Formula; Symmetry; Functional; Result
NaCaVCl6; P-31c; DFT-HSE06; sizes of the largest moments within atomic spheres (V) 1.76 μB
Rh2InP; Pmmn; DFT-r2SCAN; "colour CIELAB (L*) 77; colour CIELAB (a*) -1; colour CIELAB (b*) 3; colour CIELAB (C*) 3"
HgCdTe2; Cm; r2SCAN+rVV10; "electron density of states mass 0.036 m_e; effective density of conduction states at 300 K 1.7e+17 per cm³; distance to the next conduction band 0.82 eV; hole mass 0.77 m_e; hole density of states mass 1.1 m_e; effective density of valence states at 300 K 2.8e+19 per cm³"
YTa3O9; P21/m; r2SCAN shifted to the HSE06 gap; "refractive index at long wavelengths 2.12; electronic permittivity 4.51; refractive index at 589 nm 2.18; birefringence at long wavelengths 0.076; birefringence at 589 nm 0.089; Abbe number 30"